Calculated properties

Within r²SCAN, Ba4SbAs3 (space group P1, triclinic) is found to have an average volume per atom of 35.4 Å³ per atom.